InGaZnO4 (amorphous), In atom (neighbours O at 2.12, 2.17, 2.19, 2.31 and 2.63 Å; H at 1.78 Å; nearest metal Zn at 3.08 Å; 1.78 Å from the defect) at an O vacancy holding one H (charge +1; as H on metal; the missing O was bonded to 1 In, 1 Ga and 1 Zn; nearest metals In at 1.9 Å, Ga at 2.3 Å, Zn at 2.4 Å, In at 2.8 Å and In at 3.4 Å) by HSE06 on r2SCAN geometries (remark: such values missed their lab check, which had only other elements; a learned potential made the glass) => QCC C_Q for In-115 -310 MHz, asymmetry parameter of the nuclear quadrupole interaction 0.79
single Cu adatom on Co(0001) with 0.25 ML Pt substituted into the top layer by r2SCAN+rVV10 (remark: this method missed its lab check on metal adatoms; the added element's arrangement is assumed) => E_b of the adatom relative to the free atom (negative = bound) -3.309 eV
(101) surface of α-cristobalite SiO2 with a single-silanol density of 4.9 nm⁻², S atom (in a molecule with no bond to the surface; bonded to H and C; accepting an H bond from O) of intact adsorbed HexSH, at a coverage of 0.61/nm² by HSE06 ΔSCF on r2SCAN+rVV10 geometries (remark: its lab check passed, but had no case like this) => S 2p3/2 core-level binding energy (CLBE, from the surface's pre-adsorption vacuum level, aligned to one measured peak) 168.81 eV
(2×2)-O/Ru(0001) (0.25 ML, hcp hollow), surface Ru atom (bonded to O and 9 Ru, and to Cl of the adsorbate; 1.1 Å below the adsorbate-free surface's top heavy atom; one of 2 alike) beside reacted SnCl4 (split into Cl3Sn (on O and Ru) and Cl (on Ru)), at a coverage of 0.99/nm² by PBEsol ΔSCF on r2SCAN+rVV10 geometries (remark: its lab check passed, but had no case like this; other products may be lower) => Ru 3d5/2 core-level binding energy (CLBE, Fermi-level reference, aligned to one measured peak) 280.14 eV, ΔBE(Ru 3d5/2) vs. the substrate peak 0.14 eV
regular Si-Si bond with added H near the interface of SiO2 on Si(001), 0.2 angstroms inside the SiO2 (amorphous) from interface 2 by hybrid DFT (HSE06) (remark: one site in one model; the passivant doesn't stay bonded at the defect; the defect moves or rebonds away from this site; not checked against measurements) => E_b (positive if bound) vs. H_i at a depth of 7.1 Å in Si, at E_F = E_v(Si) 0.52 eV, binding energy E_B (reference: H interstitial 7.1 Å into the Si, E_F = (E_C + E_V)/2 in Si, positive means bound) 0.52 eV
a-Al2O3 with a surface OH coverage of 7.2 per nm², reaction O-H* + AlMe3 → O-AlMe2* + CH4 (AlMe3 = trimethylaluminium) at a full inhibitor layer of acetic acid (bound by AcOH + OH* → C2H3O2* + H2O; 5.4 per nm²), less one molecule per cell,, in-plane cell area 1.11 nm² by r2SCAN+rVV10 (remark: an unconfirmed saddle; one patch of a glass that a learned potential made; the reference layer relaxed to a lower form; the slab has a lower form) => transition-state H–C distance (reacting atoms) 1.33 Å, transition-state Al–O distance (reacting atoms) 2.97 Å, transition-state O–H distance (reacting atoms) 1.32 Å, transition-state Al–C distance (reacting atoms) 2.10 Å
amorphous HfO2 surface at a coverage of 6.7 OH per nm², surface O atom (bonded to 3 Hf; 3.4 Å below the surface's top heavy atom; one of 6 alike) by r2SCAN on r2SCAN+rVV10 geometries (remark: one small patch, and a learned potential made the glass) => O Bader charge (ground state) -1.30 e, net Bader charge of the core-ionized oxygen atom, core-hole charge included -0.79 e, range of initial-state O 1s core-level shifts among like atoms (max − min) 0.44 eV
pristine molybdenum (110) substrate, C atom (bonded to 2 H, C and Si) of intact adsorbed Si(nPr)Cl3, at a coverage of 0.89/nm² by PBEsol ΔSCF on r2SCAN+rVV10 geometries (remark: its lab check passed, but had no case like this; at best metastable, as a reacted form is lower) => C 1s core-level binding energy (CLBE, Fermi-level reference, aligned to one measured peak) 284.80 eV
diamond cubic Si [Fd-3m], Ru on Si's site, neutral, 1e20 defects/cm³ by r2SCAN + T-matrix and Boltzmann transport (remark: this method missed its lab check) => average phonon-defect relaxation rate 1/τ at 1 THz, mass mismatch only 0.20 ns⁻¹, average phonon-defect relaxation rate 1/τ at 1.5 THz, mass mismatch only 1.3 ns⁻¹, average phonon-defect relaxation rate 1/τ at 2 THz, mass mismatch only 6.6 ns⁻¹, average phonon-defect relaxation rate 1/τ at 3 THz, mass mismatch only 190 ns⁻¹, average phonon-defect relaxation rate 1/τ at 4 THz, mass mismatch only 94 ns⁻¹, average phonon-defect relaxation rate 1/τ at 6 THz, mass mismatch only 55 ns⁻¹
gaseous GaMe(OAc), name: (acetato)(methyl)gallium by r2SCAN-D4//ωB97X-D3(BJ) (remark: not checked against measurements) => vertical ionization potential 7.65 eV, ionization energy (adiabatic) 6.44 eV, vertical electron affinity EA_v 0.80 eV, EA_ad 1.37 eV, negative-ion vertical detachment energy 1.98 eV
β-N4Si3, germanium on the nitrogen site (GeN), ground-state structure at each charge state q by hybrid DFT (HSE06) (remark: its two charges lie on unlike sites or axes; not checked against measurements) => charge-state transition level (3+/+) referenced to the VBM 0.59 eV, d(E_T − E_V)/dp, +3/+1 level 41 meV/GPa, d[E_C − ε(+3/+1)]/dP -27 meV/GPa
the gas-phase dissociative ionization e⁻ + Pd(OAc) → Pd⁺ + OAc + 2 e⁻ by ωB97M-V//ωB97X-D3(BJ) (remark: not checked against measurements) => thermodynamic threshold (T = 0 K) 11.09 eV